Calculated properties

r2SCAN meta-GGA gives the point defect Vac_{W}× in monoclinic Nb₄WGe₃ (#15) (32-atom supercell) a mean outward NN displacement Δr around the defect of -0.142 Å and a maximum host-atom displacement Δr_max of 0.193 Å. r2SCAN meta-GGA predicts that the point defect Vac_{Al}× (site 1 of 2) in orthorhombic In₃Ga₃Al₂P₈ (#25) (64-atom supercell) has a mean outward NN displacement Δr around the defect of -0.121 Å and a maximum host-atom displacement Δr_max of 0.181 Å. r2SCAN meta-GGA predicts that a neutral Ti vacancy (site 2 of 2) in HfZrTi2Si8 (Pm) (24-atom cell) has a mean outward NN displacement Δr around the defect of -0.072 Å and a maximum host-atom displacement Δr_max of 0.135 Å. r2SCAN meta-GGA predicts that the point defect Vac_{Ti}× (next to 6 N) in rhombohedral Ti₃TaC₂N₂ (#166) (32-atom supercell) has a mean outward NN displacement Δr around the defect of 0.092 Å and a maximum host-atom displacement Δr_max of 0.093 Å. r2SCAN meta-GGA predicts that the point defect Sc_{Ni}× in cubic ScZrNi₂ (#225) (32-atom supercell) has a mean outward NN displacement Δr around the defect of 0.131 Å and a maximum host-atom displacement Δr_max of 0.159 Å. r2SCAN meta-GGA predicts that the point defect Vac_{Ti}× in monoclinic Sc₃Ti₂TaN₆ (#12) (36-atom supercell) has a mean outward NN displacement Δr around the defect of 0.115 Å and a maximum host-atom displacement Δr_max of 0.131 Å. r²SCAN+D3(BJ) predicts that a neutral Se-on-S antisite (site 1 of 3) in Hf2SnS3Se3 (P3m1) (63-atom cell) has a mean outward NN displacement Δr around the defect of 0.032 Å and a maximum host-atom displacement Δr_max of 0.032 Å. r2SCAN meta-GGA gives the point defect Vac_{O}× in B1 ZnO (32-atom supercell) a mean outward NN displacement Δr around the defect of -0.066 Å and a maximum host-atom displacement Δr_max of 0.066 Å. rVV10 predicts that the point defect As_{Se}× in monoclinic AsSeCl (#12) (36-atom supercell) has a mean outward NN displacement Δr around the defect of -0.106 Å and a maximum host-atom displacement Δr_max of 0.175 Å. r²SCAN+D3(BJ) predicts that the point defect Vac_{S}× (next to 1 Sn and 2 Zr) in monoclinic Zr₂Sn₃S₃Se₇ (#8) (30-atom supercell) has a mean outward NN displacement Δr around the defect of 0.348 Å and a maximum host-atom displacement Δr_max of 0.434 Å. r2SCAN meta-GGA gives the point defect Vac_{Au}× in monoclinic ScAu₄ (#12) (30-atom supercell) a mean outward NN displacement Δr around the defect of -0.054 Å and a maximum host-atom displacement Δr_max of 0.085 Å. r2SCAN meta-GGA gives the point defect Vac_{Mo}× in rhombohedral CrMoF₆ (#148) (32-atom supercell) a mean outward NN displacement Δr around the defect of 0.193 Å and a maximum host-atom displacement Δr_max of 0.194 Å. r2SCAN meta-GGA predicts that the point defect Ge_{Si}× (site 4 of 6) in trigonal ordered Sn₀.₁₂₅Ge₀.₁₂₅Si₀.₇₅ (#156) (32-atom supercell) has a mean outward NN displacement Δr around the defect of 0.034 Å and a maximum host-atom displacement Δr_max of 0.038 Å. r2SCAN meta-GGA predicts that the point defect Sn_{Ga}× in hexagonal Fe₃GaSn₂ (#191) (36-atom supercell) has a mean outward NN displacement Δr around the defect of 0.047 Å and a maximum host-atom displacement Δr_max of 0.047 Å. r2SCAN meta-GGA gives a neutral N-on-C antisite in Hf4CN3 (C2/m) (48-atom cell) a mean outward NN displacement Δr around the defect of 0.020 Å and a maximum host-atom displacement Δr_max of 0.027 Å. r2SCAN meta-GGA predicts that the point defect Ge_{Si}× (site 6 of 9) in triclinic Sn₂GeSi₉ (#1) (24-atom supercell) has a mean outward NN displacement Δr around the defect of 0.029 Å and a maximum host-atom displacement Δr_max of 0.035 Å. r2SCAN meta-GGA predicts that the point defect Vac_{Sn}× in tetragonal Nb₅MoSn₂ (#115) (32-atom supercell) has a mean outward NN displacement Δr around the defect of -0.037 Å and a maximum host-atom displacement Δr_max of 0.114 Å. r2SCAN meta-GGA gives the point defect Te_{Se}× (site 1 of 3) in rhombohedral Pb₃CdSe₃Te (#160) (32-atom supercell) a mean outward NN displacement Δr around the defect of 0.089 Å and a maximum host-atom displacement Δr_max of 0.103 Å. HSE06 hybrid DFT predicts that a neutral Ge-on-Sr antisite in Sr2MnGe2O7 (P-421m) (48-atom cell) has a mean outward NN displacement Δr around the defect of 0.094 Å and a maximum host-atom displacement Δr_max of 0.343 Å. r²SCAN+D3(BJ) gives the point defect Vac_{Ga}× (site 2 of 5) in monoclinic InGa₅Se₅S (#8) (36-atom supercell) a mean outward NN displacement Δr around the defect of 0.050 Å and a maximum host-atom displacement Δr_max of 0.702 Å. r2SCAN meta-GGA predicts that the point defect Vac_{O}× in hexagonal Ti₂AlO (#194) (32-atom supercell) has a mean outward NN displacement Δr around the defect of -0.026 Å and a maximum host-atom displacement Δr_max of 0.055 Å. r2SCAN meta-GGA gives the point defect Vac_{In}× (site 1 of 2) in rhombohedral YIn₃Te₄ (#166) (32-atom supercell) a mean outward NN displacement Δr around the defect of 0.026 Å and a maximum host-atom displacement Δr_max of 0.447 Å. r2SCAN meta-GGA gives the point defect Cr_{Pt}× (site 2 of 4) in tetragonal Nb₂CrPt₉ (#123) (24-atom supercell) a mean outward NN displacement Δr around the defect of -0.009 Å and a maximum host-atom displacement Δr_max of 0.059 Å. r2SCAN meta-GGA predicts that a neutral Ge vacancy in BaZn2AlGe (I4mm) (25-atom cell) has a mean outward NN displacement Δr around the defect of 0.327 Å and a maximum host-atom displacement Δr_max of 0.423 Å.